[r2SCAN] InGaZnO4 in a low-density amorphous state at 4.75 g/cm³, metal with a share of the trapped electrons at an O vacancy (charge 0) (remark: such values missed their lab check; a learned potential made the glass; some sites aren't minima in HSE06; some sites include a lasting rearrangement of the glass): absolute ⁷¹Ga C_Q (mean of 16 sites where that metal is Ga) = 18.3 MHz, ⁷¹Ga nuclear quadrupole coupling constant C_Q (smallest absolute value, 16 sites with Ga in that position) = 10.0 MHz, maximum absolute ⁷¹Ga quadrupolar coupling constant C_Q among 16 sites where that atom is Ga = 27.1 MHz, 1σ spread of the ⁷¹Ga NQCC (C_Q, absolute value) across 16 Ga-occupied sites = 6.5 MHz